SrSmMnO4 [No. 107] by r2SCAN+U → cell volume per atom 13.0 Å³ per atom
B5AsP4(301) slab [No. 82] by r2SCAN+rVV10 (remark: may be polar) → surface energy γ 2.37 J m⁻²
LiY7Cu15TaO32 [P1] by r2SCAN+U → shear elastic modulus 73 GPa, E-modulus 192 GPa
HfPt5Ga [No. 123] by r2SCAN → total magnetic moment per atom 0.00 μ_B/atom
Cs3Sc8Hf4O8N8 [R-3m] by r2SCAN+rVV10 → cell volume per atom 13.9 Å³ per atom
lithium borocarbide [No. 194], gap: HSE06, wavelength: 589, thickness: 500 by r2SCAN → calculated Kane energy at the minimum direct band gap 7.71 eV
palmierite-type Ba3Nb2O8 [R-3m] by PBEsol → E_f -2.96 eV per atom
HfNi3 [No. 139] by r2SCAN → cell volume per atom 12.6 Å³ per atom
B3AsP2(110) slab [No. 36] by r2SCAN → surface energy γ 1.52 J m⁻²
Fe7Co2(11-21) slab [No. 164] by r2SCAN → surface energy γ 2.79 J m⁻²
Eu4ZrN4(0001) slab [No. 166] by r2SCAN → workfunction 3.15 eV
In3Si4S3 [No. 164], H at an interstitial site by r2SCAN+rVV10, against HSE06's band edges → donor transition level below the conduction band minimum 0.47 eV, acceptor charge transition level referenced to the VBM 1.08 eV, ionization energy of the deepest defect level, measured from the nearer band edge 0.47 eV, formation energy of interstitial H⁺ with the Fermi level at the valence band maximum 0.57 eV
Cr3Au2Si6(001) slab [No. 71], alternative termination, non-spin-polarized by r2SCAN → workfunction 4.94 eV
LiZn4Ga [P21/m] by r2SCAN+rVV10 → E_f -0.11 eV per atom
LiSbO3 [R-3] by r2SCAN → calculated density 5.19 g/cm3, ΔE vs. competing phases 30 meV/atom
CaCu3(02-21) slab [No. 166] by r2SCAN → surface energy γ 1.04 J m⁻²
Nb11WB12 [No. 38] by r2SCAN → E_f -0.82 eV per atom
AgZn3AlTeS4 [P1] by HSE06 → calculated minimum direct energy gap 2.93 eV, calculated band gap in the presence of spin-orbit coupling 2.86 eV
Mg13Cu15Be5(0001) slab [No. 156] by r2SCAN → surface energy γ 0.87 J m⁻²
α-quartz germanium(IV) oxide by r2SCAN+rVV10 → calculated density 4.39 g/cm3, atomisation energy per atom 5.05 eV per atom [observed: density 4.228 g/cm³ (α-quartz type, 298 K), cohesive energy 4.9094 eV per atom (hexagonal, 0 K)]
magnesium orthovanadate [No. 14] by r2SCAN+U → calculated density 2.88 g/cm3, ΔE vs. competing phases 33 meV/atom [observed: Mg3V2O8 (orthorhombic, Cmce): density 3.473 g/cm³ (calculated crystallographic density)]
CoPt5P [P4/mmm] by r2SCAN → calculated density 16.97 g/cm3, ΔE vs. competing phases -13 meV/atom, atomisation energy per atom 5.52 eV per atom, DOS at E_F 0.43 per eV per atom
GeSiTe2Se2 [No. 5] by r2SCAN+rVV10 → total magnetic moment per atom 0.00 μ_B/atom
CoNi3Pd2 [C2/m] by r2SCAN → shear elastic modulus 70 GPa, E-modulus 186 GPa